Calculated properties

According to HSE06+BSE, K2BaSrI6 in R3 (biaxially strained by -1.5% in the (0001) plane) has a n(589 nm) with excitonic effects of 2.001. As measured, unstrained LaAlO3 (R-3c) has a refractive index of 2 (single crystal, at 611 nm). At the G0W0+BSE level, rhombohedral perovskite lanthanum aluminum oxide ([1-100], [11-20] shear strain component = +2.25%) shows a n(589 nm) with excitonic effects of 2.122. According to HSE06+BSE, YCd2SbO6 in R3 ([0001], [11-20] shear strain component = +1.5%) has a n(589 nm) with excitonic effects of 2.083. Experimentally, unstrained MgSiO3 (enstatite) has a refractive index of 1.65 (approximate average index). According to HSE06+BSE, magnesium metasilicate post-perovskite (under uniaxial strain of -1% in the [010] direction) has a n(589 nm) with excitonic effects of 1.855.